{"compound": "Ni2Co(PO4)2", "space_group": "P21", "system": "element: Ni", "method": "PBEsol+U+V", "average linear-response Hubbard U [eV]": 7.85, "average metal–ligand intersite Hubbard V from linear response [eV]": 0.84, "d character of the VBM (PBEsol+U+V) [%]": 11}
{"compound": "HfSnO3", "space_group": "R-3", "method": "a search for hops corrected in HSE06 (with a learned potential, which alone relaxed some or all structures)", "remark": "here with no correction for the supercell's size", "HSE06 migration energy for vacancy-mediated O diffusion along the most favorable pathway [eV]": 0.71}
{"compound": "YGeO", "space_group": "P21/m", "method": "r²SCAN", "modulus of rigidity (G) [GPa]": 34, "modulus of elasticity [GPa]": 88}
{"compound": "CaGe(PO4)2", "space_group": "C2/c", "method": "HSE", "theoretical smallest valence-to-conduction band separation at the same k-point [eV]": 6.62}